First-principles data

## elementary step CHC* + * → C2* + H* on Ir(100)
RPBE//rev-vdW-DF2 results
intrinsic activation energy of the surface step, from the adsorbed reactant: 1.40 eV

## reaction HI* → H* + I* on Rh(111) precovered with 2.5 Me-amd per nm², 1.57 nm² cell, Me-amd: N,N'-dimethylacetamidinate
optB88-vdW//rev-vdW-DF2 results
remark: the same calculation in rev-vdW-DF2 missed its lab check on clean surfaces' barriers; the saddle is mainly another motion than the bond's breaking
intrinsic activation energy of the surface step, from the adsorbed reactant: 0.04 eV
reverse activation barrier from the separately adsorbed products: 2.03 eV

## the reaction Cu(hfac)(cod)* → Cu(cyclo[CH2CH2CHCHCH2CHCHCH])(hfac)* + H* on Al-terminated θ-CuAl2(001) precovered with 15.9 Al per nm², 1.83 nm² cell, cod: 1,5-cyclooctadiene, hfac: hexafluoroacetylacetonate
rev-vdW-DF2 results
remark: this method missed its lab check on clean surfaces' barriers; the surface itself rearranges
intrinsic activation energy of the surface step, from the adsorbed reactant: 1.59 eV

## H transfer to the surface, BH2OC(CF3)(CHC(CF3)(O))* → BHOC(CF3)(CHC(CF3)(O))* + H*, on Ru(0001)
optB88-vdW//rev-vdW-DF2 results
remark: the same calculation in rev-vdW-DF2 missed its lab check; a lower, chelated state may have been missed; DFT didn't follow the whole path
intrinsic activation energy of the surface step, from the adsorbed reactant: 0.09 eV

## reaction AlH(CH3)2* → AlH(CH3)* + CH3* on Al-terminated RuAl(100) precovered with 1.9 tmm per nm², 1.07 nm² cell, tmm: trimethylenemethane
RPBE//rev-vdW-DF2 results
intrinsic activation energy of the surface step, from the adsorbed reactant: 1.07 eV
reverse activation barrier from the separately adsorbed products: 0.72 eV
transition-state energy relative to the gas-phase reactant: 0.05 eV
ΔETS relative to the clean surface (gas-phase reference for both): 0.65 eV

## splitting of surface-bound N2H4 into 2 surface-bound NH2 fragments on the (110) face of molybdenum already carrying 2.9 (CH3)3CN per square nanometer, surface cell area 1.75 nm²
RPBE//rev-vdW-DF2 results
intrinsic activation energy of the surface step, from the adsorbed reactant: 0.43 eV
reverse activation barrier from the separately adsorbed products: 3.23 eV

## reaction Sc(MeCp)3* → Sc(cyclo[C(CH2)CHCHCHCH])(MeCp)2* + H* on Al/Sc-terminated Al3Sc(111) precovered with 2.0 (MeCp) per nm², surface cell area 2.03 nm²
rev-vdW-DF2 results
remark: this method missed its lab check on clean surfaces' barriers; the surface itself rearranges
intrinsic activation energy of the surface step, from the adsorbed reactant: 1.00 eV
ΔETS relative to the clean surface (gas-phase reference for both): 0.39 eV

## Cl elimination from adsorbed SiH3Cl to adsorbed SiH3 on Si-terminated PtSi(011) (lattice axes b < a < c) carrying 15.8 preadsorbed Si/nm², surface cell area 1.58 nm²
rev-vdW-DF2 results
remark: this method missed its lab check on clean surfaces' barriers; the search may have missed a lower arrangement of the layer
intrinsic activation energy of the surface step, from the adsorbed reactant: 0.46 eV
transition-state energy relative to the gas-phase reactant: 0.08 eV